Calculated properties

Calculations on Au$_7$Co (Fm$\bar{3}$m) with MACE-MPA-0 (machine-learned potential) (remark: not the ground state) yield a shear modulus (Hill average) of 24.33 GPa, a Young's modulus (Hill average) of 68.86 GPa, an elastic constant C11 of 157.0 GPa, an elastic constant C12 of 124.8 GPa, an elastic constant C44 of 32.06 GPa and a Poisson's ratio (Hill average) of 0.415.

Calculations on BiP$_5$ (Cm) with rev-vdW-DF2 yield a shear modulus (Hill average) of 23.43 GPa, a Young's modulus (Hill average) of 57.49 GPa and a Poisson's ratio (Hill average) of 0.227.